Calculations on In7P2As3Sb2 (space group R3m) (-0.75% uniaxial strain along [1-100]) with r²SCAN yield a lowest optical-branch frequency at the BZ center (negative for an imaginary mode) of 23.33 1/cm.
With HSE06+D3, we obtain for OF<sub>2</sub> (space group I4<sub>1</sub>/amd) a calculated density of 1.730 g/cm³.
Calculations on Pd<sub>2</sub>AuIn (space group P4/mmm) with r²SCAN yield a volume per atom of 17 Å^3/atom.
Calculations on Sc2SbBi (space group P63/mmc) (+0.5% biaxial strain in the (0001) plane) with WC yield a mean density of states in a window of roughly ±0.2 eV centred on E<sub>F</sub> of 0.234 states/eV per atom.
With r²SCAN, we obtain for HfCoZn (space group Cmcm) (+1.5% uniaxial strain along [100]) a unit-cell parameter a of 4.043 Å, a unit-cell parameter b of 8.816 Å, a c of 5.007 Å, a calculated density of 11.27 g/cm³, an average nearest-neighbor distance of 2.562 Å and a shortest Zn nearest-neighbour distance of 2.504 Å.
With SevenNet-0 (machine-learned potential), we obtain for ScGaAu<sub>2</sub>O<sub>6</sub> (space group P2/m) an E<sub>form</sub> of -1.4 eV per atom.
Calculations on YGaH<sub>6</sub> (space group R-3m) (+1% biaxial strain in the (0001) plane) with PET-OMAD-S (machine-learned potential) yield a volume per atom of 8 Å^3/atom.
With PBEsol, we obtain for Sc<sub>2</sub>AlInO<sub>6</sub> (space group P2<sub>1</sub>/c) an ε(0) of 29.